DFT results

Task: estimate the r2SCAN on r2SCAN+rVV10 geometries result for an O atom (bonded to C, and to La of the surface; accepting an H bond from O) of intact adsorbed hexafluoroacetylacetone (enol) on bare hexagonal La2O3(0001) (coverage 0.83 per nm²).
Answer: ground-state QTAIM charge of O -1.25 e

Q: What does r2SCAN on r2SCAN+rVV10 geometries give for an O atom (in C6H15O3Si; bonded to C and Si, and to Hf of the surface; O-C 1.45 Å, O-Si 1.63 Å, O-surface Hf 2.68 Å) of reacted Si(OEt)4 (split into C6H15O3Si (on Hf and O) and C2H5O (on Hf)) on bare (001) surface of monoclinic HfO$_2$ (adsorbed at an areal density of 0.95/nm²) (remark: the surface is metastable, as it has a lower form; other products may be lower)?
A: The ground-state QTAIM charge of O is -1.41 e, the final-state partial charge on O from Bader analysis, including the charge of the core hole is -0.81 e and the increase in the adsorbate's Bader electron population with the core hole (an overestimate of the charge transfer) is 0.14.

Q: What does r2SCAN on r2SCAN+rVV10 geometries give for a surface O atom (bonded to H and 2 Zn; donating an H bond to O; 0.1 Å above the adsorbate-free surface's top heavy atom) beside the adsorbed product of the step O-In(NMe2)2* + H2O → O-In(NMe2)(OH)* + HNMe2 (earlier: In(NMe2)3 monomer binds at O-H and loses NMe2 as HNMe2) on (0001)-oriented wurtzite-phase ZnO, surface-hydroxylated to 5.6 bridging OH groups/nm² (adsorbed at an areal density of 0.92/nm²) (remark: the slab has an unscreened polarization field; the product may have lower forms)?
A: The ground-state QTAIM charge of O is -1.29 e and the final-state partial charge on O from Bader analysis, including the charge of the core hole is -0.85 e.

Task: estimate the r2SCAN on r2SCAN+rVV10 geometries result for a surface O atom (bonded to In, and to Ti of the adsorbate; 0.7 Å above the adsorbate-free surface's top heavy atom) beside the adsorbed product of the step O-H* + Ti(NMe2)4 → O-Ti(NMe2)3* + HNMe2 on hydroxylated (111) surface of bixbyite-type In$_2$O$_3$ with a bridging OH coverage of 3.4 nm⁻² (adsorbed at an areal density of 0.56/nm²) (remark: the product may have lower forms).
Answer: ground-state QTAIM charge of O -1.11 e and final-state partial charge on O from Bader analysis, including the charge of the core hole -0.70 e